Calculated properties

compound  space group  system  functional  result
GeSi3O8  Pmmm  -  HSE06@PBE  calculated minimum vertical band gap 5.979 eV
GaAl3O6  R3  +3% uniaxial strain along [0001]  GGA-PBEsol  unit-cell parameter a 4.805 Å; length of lattice vector c 13.52 Å; crystallographic density Dx 4.547 g/cm³; average nearest-neighbor distance 1.881 Å; shortest O–neighbor distance in the first coordination shell 1.875 Å; distance from O to its farthest first-shell neighbor 2.107 Å
Sn3C2Ge  #44  -  GGA-PBEsol  formation energy from the elements 0.66 eV/atom
MgCdTe2  R3m  -2% biaxial strain in the (0001) plane  GGA-PBEsol  unit-cell parameter a 4.487 Å; length of lattice vector c 22.74 Å; crystallographic density Dx 4.925 g/cm³; average nearest-neighbor distance 2.775 Å; shortest Te–neighbor distance in the first coordination shell 2.763 Å; distance from Te to its farthest first-shell neighbor 2.801 Å